DFT results

* gas-phase EI fragmentation SnFBr3 + e⁻ → [SnBr3]⁺ + F + 2e⁻: r²SCAN-D4//ωB97X-D3(BJ) (remark: not checked against measurements) thermochemical onset at 0 K 12.80 eV
* the gas-phase ion-pair formation e⁻ + CHBrI → CHBr⁺ + I⁻ + e⁻: r²SCAN-D4//ωB97X-D3(BJ) (remark: not checked against measurements) thermochemical onset at 0 K 8.46 eV